Simulation summary

amorphous InGaZnO4 of low density (4.75 g/cm³), Zn atom (with a share of the trapped electrons; neighbours O at 1.93, 1.94 and 2.03 Å; nearest metal In at 2.64 Å; 1.99 Å from the defect) at an O vacancy holding one H (charge -1; as H on metal; the missing O was bonded to 1 In, 1 Ga and 1 Zn; nearest metals In at 2.0 Å, Zn at 2.0 Å, Ga at 2.0 Å, Ga at 3.0 Å and Zn at 3.7 Å) by r²SCAN (remark: not checked against measurements; a learned potential made the glass; it may ionize in a larger cell; metals trap two of the electrons, and in HSE06 such forms are almost never as stable as charge +1; without the cell's charged background, about 0.2 eV higher per unit of positive charge; with the core hole its sign may differ) → initial-state contribution to the Zn 1s binding energy shift from the average over Zn atoms in the defect-free film -0.08 eV, initial-state ΔBE(Zn 1s) vs. the same atom without the defect 0.44 eV